DFT results

crystal & system & method & average effective coordination number of Mo & average bond length l$_{av}$ of Mo [Å] & average effective coordination number of Hf & average bond length l$_{av}$ of Hf [Å] & average effective coordination number of Zr & average bond length l$_{av}$ of Zr [Å] \\
\hline
Hf$_{0.5}$Zr$_{0.5}$O$_2$ doped with 12.5% Mo (cation-site basis) in the polar orthorhombic Pca2_1 phase, with 6.25% cation vacancies (cation-site basis) as charge compensation & no applied stress, one SQS realization with cell contents Zr$_{14}$Hf$_{12}$Mo$_4$O$_{64}$ & r2SCAN+rVV10 & 5.2 & 1.881 & 6.2 & 2.109 & 6.1 & 2.116 \\